Simulation summary

At the r2SCAN level, a Ga atom (bonded to 4 O; 3.54 Å from the defect) at an O vacancy (charge +2; the missing O was bonded to 3 In and 1 Ga; nearest metals In at 2.2 Å, In at 2.3 Å, Ga at 2.3 Å, In at 2.7 Å and In at 3.4 Å) in amorphous InGaZnO<sub>4</sub> generated with a cooling rate of 270 K/ps (remark: such values missed their lab check; a learned potential made the glass; the structure isn't a minimum in HSE06) shows a ⁷¹Ga QCC (C_Q) of -17.3 MHz and a η (EFG) of 0.68.